First-principles data

Crystal & Space group & Case & Theory & Remark & Result \\
\hline
epsilon-Ag3Sn (100) surface & - & 4.8 Å thick & r²SCAN & doubtful: the k-mesh, or the interpolation on it, may be too coarse & N(E) within ~0.2 eV of EF 0.437 states/eV per atom \\
Ti5AlI2 & I4/mmm, no. 139 & two-dimensional crystal, number of layers: 2 & LDA & - & N(E) within ~0.2 eV of EF 1.017 states/eV per atom \\
CoAgCu2 (110) surface & P4/mmm, no. 123 & 7.6 Å thick & GGA-PBE & - & N(E) within ~0.2 eV of EF 0.700 states/eV per atom; spin polarisation near the Fermi level -58.24 %; highest spin magnetic moment among all atomic sites 1.743 μ_B \\
Cu & - & (111) thin film, approximately 8 Å thick, with Co on the outermost Cu sites & GGA-PBEsol & - & N(E) within ~0.2 eV of EF 1.085 states/eV per atom; spin polarisation near the Fermi level -67.70 %; highest spin magnetic moment among all atomic sites 1.690 μ_B \\